Calculations on ZrTeSe (P$\bar{3}$m1, trigonal) with r2SCAN yield a resistivity at 300 K of 166.4 μΩ cm. Calculations on ThCo2Be2 (I4/mmm) with r2SCAN yield a resistivity at 300 K of 21.1 μΩ cm.